Simulation summary

Cu2B2S3 (No. 157) by PBE → density 3.85 g/cm³, energy above competing phases 51 meV/atom, cohesive energy 4.36 eV/atom
CaTiN2 (No. 166) by r2SCAN → density 4.18 g/cm³, energy above competing phases 35 meV/atom, cohesive energy 5.69 eV/atom
MoMn3N (No. 221) by r2SCAN → density 7.55 g/cm³, cohesive energy 4.13 eV/atom, states at Fermi level 0.487 per eV per atom
RhRuF6 (No. 148) by r2SCAN+rVV10 → density 5.65 g/cm³, cohesive energy 4.09 eV/atom
Na12BaSr4 (No. 187) by r2SCAN → density 1.67 g/cm³, energy above competing phases 30 meV/atom, cohesive energy 1.28 eV/atom, states at Fermi level 0.71 per eV per atom
Cs3GdSe3 (No. 176) by r2SCAN+rVV10 → density 3.76 g/cm³, energy above competing phases 311 meV/atom, cohesive energy 3.51 eV/atom
CsV2O5 (P21/m) by r2SCAN → density 3.72 g/cm³, energy above competing phases 27 meV/atom, cohesive energy 5.61 eV/atom [observed: CsV2O5 (monoclinic, P21/c): density = 3.87 g/cm³]
HfTeSe2 (No. 11) by r2SCAN+rVV10 → density 7.62 g/cm³, energy above competing phases 107 meV/atom, cohesive energy 4.70 eV/atom
Th2Fe8Co9 (No. 166) by r2SCAN → density 9.34 g/cm³, energy above competing phases 135 meV/atom, cohesive energy 4.90 eV/atom, states at Fermi level 0.94 per eV per atom
mercury(II) telluride (No. 64) by r2SCAN+rVV10 → density 8.48 g/cm³, energy above competing phases 72 meV/atom, cohesive energy 1.71 eV/atom [observed: HgTe (F-43m): cohesive energy = 295 kJ/mol, or 1.53 eV per atom (heats of formation); HgTe (zincblende, F-43m): density = 8.2 g/cm³]
LiCaC2N (No. 12), ISPIN = 1 by r2SCAN → density 2.25 g/cm³, cohesive energy 5.29 eV/atom
Li2NiTiO4 (No. 139) by r2SCAN+U → density 4.50 g/cm³
MnVO3 (No. 9) by r2SCAN+U → density 4.88 g/cm³, energy above competing phases 68 meV/atom
Rb2CuVS4 (No. 22) by r2SCAN+rVV10 → density 3.32 g/cm³, energy above competing phases 6 meV/atom, cohesive energy 4.09 eV/atom
beryllium carbonate (No. 152) by r2SCAN+rVV10 → density 2.68 g/cm³, energy above competing phases 20 meV/atom, cohesive energy 6.10 eV/atom
Li3YSb2 (No. 164), ISPIN = 1 by PBE → density 4.59 g/cm³, cohesive energy 3.24 eV/atom, states at Fermi level 0.05 per eV per atom
francium fluoride (No. 221) by r2SCAN+U → density 7.59 g/cm³
Ag2MgTe2 (P-3m1) by r2SCAN → density 6.51 g/cm³, energy above competing phases 45 meV/atom, cohesive energy 2.83 eV/atom
rubidium aluminate (No. 227) by r2SCAN+rVV10 → density 3.75 g/cm³, energy above competing phases 27 meV/atom, cohesive energy 5.38 eV/atom
Ni6As (No. 176) by PBE → density 9.01 g/cm³, energy above competing phases 50 meV/atom, cohesive energy 4.57 eV/atom, states at Fermi level 1.54 per eV per atom
Sc2Cl3 (Pbam) by r2SCAN → density 2.34 g/cm³, energy above competing phases -22 meV/atom, cohesive energy 4.43 eV/atom
K2CuTaS4 (C2) by r2SCAN+rVV10 → density 3.65 g/cm³, energy above competing phases -4 meV/atom, cohesive energy 4.57 eV/atom
CeGaSb2 (No. 20) by PBE → density 6.99 g/cm³, energy above competing phases 1 meV/atom, cohesive energy 3.71 eV/atom, states at Fermi level 1.55 per eV per atom
Hf3N3SeCl (No. 166) by r2SCAN+rVV10 → density 9.19 g/cm³, energy above competing phases 10 meV/atom, cohesive energy 6.84 eV/atom
sodium monouranate (No. 55) by r2SCAN → density 5.97 g/cm³, energy above competing phases -28 meV/atom, cohesive energy 5.53 eV/atom [observed: Na2UO4 (phase not stated): density = 5.51 g/cm³]
molybdenum dioxydifluoride (No. 42) by r2SCAN+rVV10 → density 4.37 g/cm³, energy above competing phases -32 meV/atom, cohesive energy 5.15 eV/atom [observed: MoO2F2 (phase not stated): density = 3.494 g/cm³ (298 K)]
Ba2TaO3N (No. 67) by r2SCAN → density 7.53 g/cm³, energy above competing phases -61 meV/atom, cohesive energy 6.37 eV/atom
wurtzite CoO (P63mc) by r2SCAN+rVV10 → density 5.46 g/cm³, energy above competing phases 112 meV/atom, cohesive energy 5.04 eV/atom [observed: CoO (Fm-3m): cohesive energy = 937 kJ/mol (heats of formation); CoO (cubic, Fm-3m): density = 6.43 g/cm³]
Ag3SrNb3O10 (Fmm2) by PBE → density 5.86 g/cm³, energy above competing phases 57 meV/atom, cohesive energy 5.65 eV/atom
ZrTl3 (No. 221) by r2SCAN → density 12.00 g/cm³, energy above competing phases 138 meV/atom, cohesive energy 2.92 eV/atom, states at Fermi level 0.45 per eV per atom
GaAsO3 (R-3) by r2SCAN → density 4.62 g/cm³, energy above competing phases 25 meV/atom, cohesive energy 4.50 eV/atom
Rb3Ca2H6 (I4/mmm) by PBE → density 2.27 g/cm³, energy above competing phases 95 meV/atom, cohesive energy 2.07 eV/atom, states at Fermi level 0.10 per eV per atom